Simulation summary

Cl at the Ir Σ11 (113) symmetric tilt GB with [1-10] tilt axis (fcc), A = 0.86 nm² per solute
functional: DFT-PBEsol
remark: the same calculation in r2SCAN missed its lab check
min E_seg vs. substitutional solute in bulk Ir (E_seg < 0: segregation favored): -1.13 eV